We ran r²SCAN+rVV10 on V5O4F2 [P-3m1] and found that its calculated smallest direct band-gap energy E_g,dir is 2.17 eV.
When Ti₂OF₄ [Immm, no. 71] is calculated with r²SCAN, the mean atomic volume is 11.8 Å^3/atom.
When MnKO₂ [Pmmn, no. 59] is calculated with r²SCAN+rVV10, the formation energy per atom is -2.02 eV/atom.
When Ga₂Zn₃Ti [P4/mmm, no. 123] is calculated with r²SCAN, the D_calc is 7.21 g/cm^3, the E_compound − E_competing phases is 15 meV atom⁻¹, the cohesive energy (E_coh) is 2.72 eV/atom and the density of states at the Fermi level is 0.21 per eV per atom.
When InLu₂ [Pnma, no. 62] is calculated with r²SCAN, the net magnetization is 0.00 μ_B/atom.
We ran r²SCANh on lead(IV) fluoride [I4/mmm, no. 139] and found that its calculated smallest direct band-gap energy E_g,dir is 4.08 eV, its D_calc is 6.47 g/cm^3 and its E_compound − E_competing phases is 10 meV atom⁻¹. In experiments on it, the density is 6.7 g/cm³.
When L10 CrPt [P4/mmm] is calculated with r²SCAN, the formation energy per atom is -0.48 eV/atom.
We ran r²SCAN on NdLiS₂ [Pmma, no. 51] and found that its formation energy per atom is -1.97 eV/atom.